Within harmonic transition-state theory on RPBE//rev-vdW-DF2, dissociation of Cl from adsorbed SiCl₃OC(CH₃)(CHC(CH₃)(O)), leaving SiCl₂OC(CH₃)(CHC(CH₃)(O))* with Cl* also adsorbed, on the Co/Si-terminated (110) facet of CoSi₂ (remark: a lower, chelated state may have been missed; DFT didn't follow the whole path; the reactant is unbound in this method, so this means little) is found to have a log10 of the forward rate constant in s⁻¹ (200 °C) of 4.3, a log10 of the forward rate constant in s⁻¹ (300 °C) of 5.7 and a log10 of the forward rate constant in s⁻¹ (400 °C) of 6.6.
Within harmonic transition-state theory on r2SCAN+rVV10//rev-vdW-DF2, the reaction Rh(hfac)(CO)2* → Rh(CO)2* + hfac* on Rh(111) precovered with 23.5 B per nm² (1.57 nm² cell, hfac: hexafluoroacetylacetonate) (remark: the same calculation in rev-vdW-DF2 missed its lab check on clean surfaces' barriers; the surface itself rearranges; the layer has a lower arrangement that the search missed; the saddle has no imaginary mode on a rigid slab; the search may have missed a lower arrangement of the layer; DFT didn't follow the whole path; an earlier saddle may be higher; the slab's lower magnetic state isn't used; may be too fast, as any rise to the separated fragments isn't counted) is found to have a log10 of the forward rate constant in s⁻¹ (200 °C) of 7.3, a log10 of the forward rate constant in s⁻¹ (300 °C) of 8.2 and a log10 of the forward rate constant in s⁻¹ (400 °C) of 8.8.
the reaction CH3N* → CH2N* + H* on Al/Ru-terminated RuAl(110) was studied in harmonic transition-state theory on optB88-vdW//rev-vdW-DF2 (remark: the same calculation in rev-vdW-DF2 missed its lab check on barriers), where its log10 of the forward rate constant in s⁻¹ (200 °C) equals 9.3, its log10 of the forward rate constant in s⁻¹ (300 °C) equals 9.8, its log10 of the forward rate constant in s⁻¹ (400 °C) equals 10.2 and its log10 of the backward rate constant in s⁻¹ (300 °C, per site at unit coverages) equals 7.9.
Ni(CH₂CHCH)* dissociation to Ni* + CH₂CHCH* over Al-terminated NiAl(100) was studied in harmonic transition-state theory on RPBE//rev-vdW-DF2, where its log10 of the forward rate constant in s⁻¹ (200 °C) equals 8.0, its log10 of the forward rate constant in s⁻¹ (300 °C) equals 8.9, its log10 of the forward rate constant in s⁻¹ (400 °C) equals 9.5 and its log10 of the backward rate constant in s⁻¹ (300 °C, per site at unit coverages) equals 8.7.